When an atomically thin sheet of La2GeI2 [#164] (3 layers) is calculated with HSE06+D3(BJ), the ionization potential is 5.18 eV.
We ran r2SCAN+rVV10 on the (001) Pb2O3 surface [#14] (10.8 Å film) and found that its surface energy σ is 0.93 J/m2.